Compound & Space group & Case & Functional & Remark & Result \\
\hline
β-mercury tetraborate & - & - & r²SCAN & - & wavenumber shift per unit pressure of the highest-lying mode 4.2 cm-1/GPa; γi of the highest-frequency mode 0.47; lowest mode Grüneisen constant from 50 cm-1 upwards 0.06; bulk modulus (K) 143 GPa \\
MnMo2O8 & P-1, No. 2 & at a temperature of 600 K & r²SCAN+U+rVV10 & - & median mean free path of heat-carrying phonons 22 nm; median speed of heat-carrying phonons 3.2 km/s; thermal-conductivity-weighted median phonon lifetime 6.1 ps \\
Ag2MgSnS4 & I-4, No. 82 & - & r²SCAN & - & Kurtz–Perry effective second-harmonic generation coefficient dKP 10.4 pm/V; maximum SHG coefficient d for parallel pump and harmonic polarizations 14.3 pm/V; Miller's delta 0.090 pm/V \\
2H-barium nickelate & - & electrons in the conduction band & r²SCAN+U + SOC & - & Seebeck coefficient S at T = 600 K and doping concentration 1e+18 cm⁻³ -820 μV/K; Seebeck coefficient S at T = 600 K and doping concentration 1e+19 cm⁻³ -622 μV/K; Seebeck coefficient S at T = 600 K and doping concentration 1e+20 cm⁻³ -424 μV/K; Seebeck coefficient S at T = 600 K and doping concentration 1e+21 cm⁻³ -230 μV/K \\
RbNaMgP2O7 & Cmc2_1, No. 36 & - & r²SCAN & has imaginary modes; without LO-TO splitting & top zone-centre optical mode 1232 cm⁻¹ \\
Ca4P6N12S & I-43m & - & r²SCAN & - & average volume per atom 14.1 Å^3/atom \\
Mg2Pt & I4/mcm, No. 140 & - & r²SCAN & - & elastic compliance sum S11 + S12 at 0 K 5.59 1/TPa; elastic compliance S13 at 0 K -0.84 1/TPa; elastic compliance S33 at 0 K 5.64 1/TPa \\
TlPrTe2 & R-3m, No. 166 & - & r²SCAN+rVV10 & - & constant-volume specific heat (Cv, 298 K) 0.164 kJ/(kg K) \\
Sr6Te3Se2S & C2/m, No. 12 & at a temperature of 300 K & r²SCAN+rVV10 & - & median mean free path of heat-carrying phonons 36 nm; median speed of heat-carrying phonons 2.0 km/s; thermal-conductivity-weighted median phonon lifetime 16 ps \\
Y2In2SeS3 & P3m1, No. 156 & - & r²SCAN and r²SCAN+rVV10 & signs depend on the cell's orientation & ionic contribution to the electro-optic coefficient r33 -6.56 pm/V; ionic contribution to the electro-optic coefficient r22 -0.23 pm/V; ionic contribution to the electro-optic coefficient r13 0.40 pm/V; ionic contribution to the electro-optic coefficient r51 -0.06 pm/V \\
aluminum telluride & Cc, No. 9 & - & r²SCAN+rVV10 and r²SCAN & signs depend on the cell's orientation & piezoelectric charge coefficient d11 -3.0 pC/N; piezoelectric charge coefficient d12 2.3 pC/N; piezoelectric charge coefficient d13 0.1 pC/N; piezoelectric charge coefficient d15 -1.7 pC/N; piezoelectric charge coefficient d24 2.8 pC/N; piezoelectric charge coefficient d26 3.0 pC/N \\
Ca2CuF6 & Cmce, No. 64 & at a temperature of 300 K & r²SCAN & - & size of cubic forces relative to harmonic forces in per cent for classical thermal motion 20; percentage contribution of four-phonon processes to the scattering of heat-carrying phonons 13; coherence contribution to lattice thermal conductivity in percent 16 \\
SiS2 & Pna21 & at 300 K & r²SCAN & - & median mean free path of heat-carrying phonons 49 nm; median speed of heat-carrying phonons 2.8 km/s; thermal-conductivity-weighted median phonon lifetime 15 ps \\
C14H10MnN6Ni & C2/m & - & r²SCAN+rVV10 & has imaginary modes; without LO-TO splitting & top zone-centre optical mode 3195 cm⁻¹ \\
BaTiIrO6 & P312, No. 149 & at a temperature of 300 K & r²SCAN & - & median mean free path of heat-carrying phonons 17 nm; median speed of heat-carrying phonons 2.5 km/s; thermal-conductivity-weighted median phonon lifetime 7.4 ps \\
RuSbAs & Pmn2_1, No. 31 & at a temperature of 600 K & r²SCAN & - & size of cubic forces relative to harmonic forces in per cent for classical thermal motion 18; percentage contribution of four-phonon processes to the scattering of heat-carrying phonons 9; coherence contribution to lattice thermal conductivity in percent 1 \\